{"compound": "CsAu(SeO₄)₂", "space_group": "C2/m", "method": "r2SCAN", "band gap pressure coefficient [meV/GPa]": 11.5, "theoretical band-gap deformation potential dE_g/d ln V [eV]": -0.21, "theoretical hydrostatic deformation potential of the lowest direct gap (dE/d ln V) [eV]": -0.23, "bulk modulus (K) [GPa]": 18.4}
{"compound": "Ca₂ScTaN₄", "space_group": "P2/m", "method": "r2SCAN", "band gap pressure coefficient [meV/GPa]": -9.0, "theoretical band-gap deformation potential dE_g/d ln V [eV]": 1.63, "theoretical hydrostatic deformation potential of the lowest direct gap (dE/d ln V) [eV]": 1.63, "bulk modulus (K) [GPa]": 182}